Computed values

SCAN gives Pt(Ti) (site 1 of 2) in trigonal Ti2Si2MoC5 (P3m1) (1/8 substitution) a density of states N(E) averaged over approximately E_F ± 0.4 eV of 0.240 states/eV per atom.
rev-vdW-DF2 predicts that Cl(N) in tetragonal BaPdN (P42/mmc) (1/8 substitution) (remark: doubtful: it includes the strain energy of another functional's geometry) has a substitution energy of -0.78 eV.